DFT results

According to PET-MAD-S 1.6 (machine-learned potential), tetragonal Ir₄Zn₃Si (space group I4/mmm) has a VRH shear modulus G of 104.4 GPa, a Young's modulus (Voigt–Reuss–Hill average) of 271.4 GPa, a C11 of 376.8 GPa, a C12 of 157.5 GPa, a C13 of 155.5 GPa and a C33 of 340.0 GPa. According to DFT-PBEsol, monoclinic CuHgInTe₃ (space group Cm) has a VRH shear modulus G of 18.05 GPa, a Young's modulus (Voigt–Reuss–Hill average) of 48.06 GPa, a ν (Hill average) of 0.331, a polycrystalline longitudinal sound velocity of 3.248 km/s, an aggregate shear-wave velocity V_S of 1.633 km/s and a Debye temperature Θ_D from the average sound velocity of 173.3 K. At the WC level, tetragonal AgCu₂PTe₄ (space group I4̄2m) shows a VRH shear modulus G of 17.92 GPa, a Young's modulus (Voigt–Reuss–Hill average) of 48.88 GPa, a C11 of 76.54 GPa, a C12 of 54.36 GPa, a C13 of 52.62 GPa and a C33 of 67.79 GPa. At the DFT-r2SCAN level, trigonal ordered Sc₀.₁₂₅Al₀.₇₅Ga₀.₁₂₅N (space group P3m1) shows a VRH shear modulus G of 96.93 GPa, a Young's modulus (Voigt–Reuss–Hill average) of 250.1 GPa, a C11 of 366.4 GPa, a C12 of 128.5 GPa and a C13 of 109.4 GPa. According to PET-OMat-S (machine-learned potential), CrSb2O6 (space group P42/mnm) has a VRH shear modulus G of 68.69 GPa, a Young's modulus (Voigt–Reuss–Hill average) of 180.5 GPa, a C11 of 201.8 GPa, a C12 of 137.4 GPa, a C13 of 113.9 GPa and a C33 of 347.4 GPa. According to EAM (force field), rhombohedral Ag₆Co (space group R3̄) has a VRH shear modulus G of 37.36 GPa, a Young's modulus (Voigt–Reuss–Hill average) of 101.1 GPa, a C11 of 179.6 GPa, a C12 of 90.38 GPa, a C13 of 76.80 GPa and a C33 of 188.9 GPa. According to DFT-r2SCAN, GaIn3AlN5 (space group R3m) (on the lattice of ScIn3AlN5) has a VRH shear modulus G of 68.45 GPa, a Young's modulus (Voigt–Reuss–Hill average) of 174.4 GPa, a C11 of 230.6 GPa, a C12 of 78.81 GPa and a C13 of 63.16 GPa. According to PET-MAD-S 1.6 (machine-learned potential), orthorhombic ordered In₀.₅Al₀.₅Sb₀.₂₅As₀.₇₅ (space group Cmmm) has a VRH shear modulus G of 32.74 GPa, a Young's modulus (Voigt–Reuss–Hill average) of 85.12 GPa, a ν (Hill average) of 0.300, a polycrystalline longitudinal sound velocity of 4.387 km/s, an aggregate shear-wave velocity V_S of 2.345 km/s and a Debye temperature Θ_D from the average sound velocity of 278.4 K. According to SevenNet-l3i5 (machine-learned potential), orthorhombic Ag₂HgSnS₄ (space group Ama2) has a VRH shear modulus G of 13.31 GPa, a Young's modulus (Voigt–Reuss–Hill average) of 36.64 GPa, a ν (Hill average) of 0.376, a polycrystalline longitudinal sound velocity of 3.530 km/s, an aggregate shear-wave velocity V_S of 1.574 km/s and a Debye temperature Θ_D from the average sound velocity of 179.4 K. According to MACE-MPA-0 (machine-learned potential), trigonal MnTaNb (space group P3m1) (constrained to the TiTaNb lattice) has a VRH shear modulus G of 28.48 GPa, a Young's modulus (Voigt–Reuss–Hill average) of 71.52 GPa, a C11 of 62.77 GPa, a C12 of 19.30 GPa, a C13 of 50.93 GPa and a C33 of 151.0 GPa. At the MACE-MPA-0 (machine-learned potential) level, monoclinic ZnCu₂SiTe₃S (space group Pc) shows a VRH shear modulus G of 20.82 GPa, a Young's modulus (Voigt–Reuss–Hill average) of 55.06 GPa, a ν (Hill average) of 0.322, a polycrystalline longitudinal sound velocity of 3.894 km/s, an aggregate shear-wave velocity V_S of 1.995 km/s and a Debye temperature Θ_D from the average sound velocity of 226.9 K. At the DFT-PBEsol level, triclinic CuFeBr₂I₂ (space group P1) shows a VRH shear modulus G of 6.45 GPa, a Young's modulus (Voigt–Reuss–Hill average) of 15.50 GPa, a highest spin magnetic moment among all atomic sites of 3.468 μ_B, a ν (Hill average) of 0.200, a polycrystalline longitudinal sound velocity of 1.912 km/s and an aggregate shear-wave velocity V_S of 1.170 km/s.